Simulation summary

Calculations on Rh substituting for Mo in orthorhombic Mo2C (No. 60) with RPBE on r2SCAN geometries (remark: not checked against measurements) yield a Rh impurity formation energy, referenced to bulk Rh and bulk Mo of 0.91 eV.